DFT results

r²SCAN+rVV10 predicts that orthorhombic VPdCuP₂ [Pnma, #62] (remark: the magnetic order is undecided) has a largest atomic moment of 0.52 μB, a magnetisation of 0.00 T, a size of the spin polarisation at Fermi level of 0.00 % and a lead of parallel spins over the best other order of -2 meV per magnetic atom. DFT-r2SCAN gives tetragonal Co₄Mn₄Si₇PN₁₆ [P4̄, #81] an energy of formation of -0.81 eV per atom.